Simulation summary

Q: What does HSE06 on r2SCAN geometries give for an O atom (bonded to 2 In and 1 Zn; to 2 In, 1 Ga and 1 Zn without the defect; 3.57 Å from the defect) at interstitial H (charge +1; as a hydroxyl; nearest metals Ga at 2.4 Å, Zn at 2.4 Å, In at 3.1 Å, Ga at 3.3 Å and Ga at 3.3 Å) in low-density a-InGaZnO4 (ρ = 5.24 g/cm³) (remark: such values missed their lab check; a learned potential made the glass)?
A: The quadrupole coupling C_Q of ¹⁷O is 5.30 MHz.